Computed values

| compound | symmetry | functional | Debye temperature derived from elastic moduli [K] |
|---|---|---|---|
| Sr6Pb2SO | Fm-3m, no. 225 | DFT (LDA) | 253.2 |
| Na3Cu2AuC6 | C2/m, no. 12 | SOGGA11 | 263.1 |
| MgPb2SnSe2S2 | P2/m, no. 10 | MACE-MPA-0 (machine-learned potential) | 207.8 |
| LiFeI4 | I-4, no. 82 | PET-OMat-S (machine-learned potential) | 72.87 |
| ordered Al0.8Ga0.2As | Imm2, no. 44 | PET-OMat-S (machine-learned potential) | 369.6 |
| ordered Ta0.5Nb0.5W0.5Mo0.5 | P4mm, no. 99 | DFT-HSE06 | 286.1 |
| WNi2 | Cmcm, no. 63 | DFT-PBEsol | 405.0 |
| CuInSiSe4 | I-4, no. 82 | DFT-PBEsol | 225.3 |
| CdPb3Se3Te | R3m, no. 160 | HISS | 119.0 |
| Mg2AuAlTe4 | I-42m, no. 121 | DFT-PBEsol | 176.8 |
| ZnIn2SnN4 | Pmm2, no. 25 | PET-OMat-S (machine-learned potential) | 400.1 |
| Ca2HFCl2 | P-4m2, no. 115 | optPBE-vdW | 398.5 |